{"formula": "Au3Ca2Ge4Zn", "sg": "P-4m2", "xc": "r2SCAN", "quadrupole coupling size (Zn) [MHz]": 7.83, "highest NQR line (Zn) [MHz]": 2.35}
{"formula": "BaF7Sr2", "sg": "C2/m", "xc": "r2SCAN", "quadrupole coupling size (Sr) [MHz]": 23.3, "highest NQR line (Sr) [MHz]": 3.87}
{"formula": "La2Rh4Sb3Ti", "sg": "P-4m2", "xc": "r2SCAN", "quadrupole coupling size (Ti) [MHz]": 7.06, "highest NQR line (Ti) [MHz]": 1.51}
{"formula": "CuO4V", "sg": "Imma", "xc": "r2SCAN+rVV10", "quadrupole coupling size (V) [MHz]": 7.17, "highest NQR line (V) [MHz]": 1.53}
{"formula": "2H-AgFeO2", "xc": "r2SCAN+U", "quadrupole coupling size (O) [MHz]": 2.55, "highest NQR line (O) [MHz]": 0.765}
{"formula": "Cl6CoPdRb2", "sg": "R-3m", "xc": "r2SCAN+U", "quadrupole coupling size (Co) [MHz]": 84.7, "highest NQR line (Co) [MHz]": 18.2, "field gradient Vzz (Cl) [×10²¹ V/m²]": 17.6, "field gradient's asymmetry (Cl)": 0.04, "quadrupole coupling size (Cl) [MHz]": 34.8, "highest NQR line (Cl) [MHz]": 17.4}
{"formula": "Y3PdCu2Al3", "sg": "P-62m", "xc": "r2SCAN", "quadrupole coupling size (Al) [MHz]": 3.59, "highest NQR line (Al) [MHz]": 1.07}
{"formula": "Cl8Ga2NaPa", "sg": "P2/m", "xc": "r2SCAN+rVV10", "quadrupole coupling size (Ga) [MHz]": 27.7, "highest NQR line (Ga) [MHz]": 14.4, "field gradient Vzz (Pa) [×10²¹ V/m²]": 11.6, "field gradient's asymmetry (Pa)": 0.74}